Task: estimate the PET-OMAD-S (machine-learned potential) result for Cu₂HgGeSeS₂Te (space group Cm, No. 8).
Answer: B_0 63 GPa

Q: What does DFT-HSE06 give for InB₂NSb₂ (space group P3m1, No. 156) (fixed GaB₂NSb₂ cell)?
A: The B_0 is 151 GPa.

Task: estimate the DFT-HSE06 result for BaCa3Se4 (space group Cmmm).
Answer: B_0 47 GPa

Task: estimate the SevenNet-0 (machine-learned potential) result for SrIr₃Zn₂ (space group P6/mmm, No. 191).
Answer: B_0 144 GPa

Q: What does DFT-r2SCAN give for AlYZn₂ (space group Fm3̄m, No. 225)?
A: The B_0 is 80 GPa.

Task: estimate the DFT-r2SCAN result for Ag₂AuSn₄ (space group C2/m, No. 12).
Answer: B_0 65 GPa

Q: What does DFT-PBEsol give for Nb8Ni3Pd (space group C2/m)?
A: The B_0 is 199 GPa.

Task: estimate the PET-MAD-S 1.6 (machine-learned potential) result for 2H-InAgO₂ (space group P6₃/mmc, No. 194).
Answer: B_0 119 GPa

Task: estimate the EAM (force field) result for W₁₆AgAu (space group C2/m, No. 12).
Answer: B_0 266 GPa

Q: What does DFT (LDA) give for Cu7Ag (space group Fm-3m)?
A: The B_0 is 189 GPa.

Task: estimate the DFT-PBEsol result for NaNi₂AlSe₄ (space group I4̄2m, No. 121).
Answer: B_0 55 GPa

Q: What does SevenNet-l3i5 (machine-learned potential) give for LaPb2 (space group Cmmm) (remark: doubtful: it relaxed to a cell whose proportions differ from the given one's by over 8%)?
A: The B_0 is 48 GPa.

Q: What does PET-MAD-S 1.6 (machine-learned potential) give for Ba₂WAlO₆ (space group Fm3̄m, No. 225)?
A: The B_0 is 178 GPa.

Task: estimate the WC result for Li₉NTe₃ (space group Pm3̄m, No. 221).
Answer: B_0 34 GPa

Q: What does DFT-r2SCAN give for Fe2Al3Ga (space group C2)?
A: The B_0 is 162 GPa.

Task: estimate the DFT-PBEsol result for Gd3Pt2AuIn3 (space group P-62m) (on the lattice of La3Pt2AuIn3).
Answer: B_0 68 GPa

Task: estimate the DFT-PBEsol result for HgInAsSe (space group R3m).
Answer: B_0 53 GPa

Q: What does PET-MAD-S 1.6 (machine-learned potential) give for HgZn₄S₃Se₂ (space group I4̄m2, No. 119)?
A: The B_0 is 66 GPa.

Task: estimate the SevenNet-0 (machine-learned potential) result for Cu7Sn (space group Fm-3m).
Answer: B_0 114 GPa

Q: What does MACE-MPA-0 (machine-learned potential) give for MnCo₂Pt₉ (space group P4/mmm, No. 123)?
A: The B_0 is 242 GPa.

Task: estimate the MACE-MPA-0 (machine-learned potential) result for Al₂Ga₂SnO₈ (space group C2/m, No. 12).
Answer: B_0 153 GPa

Task: estimate the SevenNet-0 (machine-learned potential) result for LuPt2Al2 (space group P4/nmm).
Answer: B_0 122 GPa

Q: What does PET-OMat-S (machine-learned potential) give for CoPtNi₂Si₄ (space group Pmm2, No. 25)?
A: The B_0 is 181 GPa.

Task: estimate the DFT-PBEsol result for Rb2ZnSnTe4 (space group I-42m).
Answer: B_0 19 GPa